HSE06 predicts that OsBi2LiO6 (R3, #146) has a net moment of 0.00 μB/atom.

r2SCAN predicts that Pt5Sr3Ba (Cmcm, #63) has a net moment of 0.00 μB/atom.

r2SCAN predicts that GaCr4GeC2 (P-6m2, #187) has a net moment of 0.04 μB/atom.

r2SCAN gives GeSi2O2 (C2, #5) a net moment of 0.00 μB/atom.

r²SCAN+U gives WBO4 (I4_1/a, #88) a net moment of 0.00 μB/atom.

r²SCAN+U predicts that LVPF (P-1, #2) (remark: the magnetic order is undecided) has a net moment of 0.25 μB/atom.

r2SCAN predicts that KCs4S5 (Cm, #8) has a net moment of 0.00 μB/atom.

As measured, CoY (amorphous) has a saturation moment per atom of 0.3 μB (film, 4.2 K). r2SCAN predicts that CrB-type CoY has a net moment of 0.00 μB/atom.